cubic ZrFe4P12 in Im-3, cubic / r²SCAN / formation energy -0.46 eV/atom
tetragonal Rh9Ir2Zn in P4/mmm, tetragonal / r²SCAN / formation energy -0.06 eV/atom
trigonal BaLaCu2As2 in P-3m1, trigonal / r²SCAN / formation energy -0.98 eV/atom
K3YTa2O8 in P-3m1 / r²SCAN / formation energy -2.90 eV/atom
orthorhombic SrLaSn2 in Pmc2_1, orthorhombic / r²SCAN / formation energy -0.81 eV/atom
orthorhombic V14MoAl in Cmmm, orthorhombic / r²SCAN / formation energy -0.07 eV/atom
BaGdO2 in R-3m / r²SCAN / formation energy -2.95 eV/atom
rhombohedral SrReF6 in R-3, rhombohedral / r²SCAN / formation energy -3.06 eV/atom
monoclinic CaZr(AsO4)2 in C2/m, monoclinic / r²SCAN / formation energy -2.35 eV/atom
orthorhombic Zr3SiN in Cmcm, orthorhombic / r²SCAN / formation energy -1.30 eV/atom
orthorhombic BaMgAgAl2 in Imm2, orthorhombic / r²SCAN / formation energy -0.23 eV/atom
tetragonal Sc2MgHfN in P4/mmm, tetragonal / r²SCAN / formation energy -0.84 eV/atom
orthorhombic BaMg2Ga3 in Cmcm, orthorhombic / r²SCAN / formation energy -0.32 eV/atom
orthorhombic Ni2Pt in Fmm2, orthorhombic / r²SCAN / formation energy -0.07 eV/atom
tetragonal LuUCu4Si4 in P4/mmm, tetragonal / r²SCAN / formation energy -0.51 eV/atom
rhombohedral SrZrSb2 in R3m, rhombohedral / r2SCAN+rVV10 / formation energy -0.96 eV/atom
monoclinic Sr2ZrIrO6 in P2_1/c, monoclinic / r²SCAN / formation energy -2.72 eV/atom
orthorhombic LaPt2Zn5 in Immm, orthorhombic / r²SCAN / formation energy -0.60 eV/atom
La2Ir3GaSi4 in P-4m2 / r²SCAN / formation energy -0.93 eV/atom
monoclinic ErAcPdSe3 in P2_1/m, monoclinic / r2SCAN+rVV10 / formation energy -1.88 eV/atom
monoclinic LaY3Te6 in P2_1/m, monoclinic / r2SCAN+rVV10 / formation energy -1.73 eV/atom
triclinic Sr3LaBi4Cu2O12 in P1, triclinic / r2SCAN+U+rVV10 / formation energy -2.00 eV/atom
tetragonal LaIrPdP2 in P4/nmm, tetragonal / r²SCAN / formation energy -1.19 eV/atom
orthorhombic Ta3NiRu2 in Cmmm, orthorhombic / r²SCAN / formation energy -0.30 eV/atom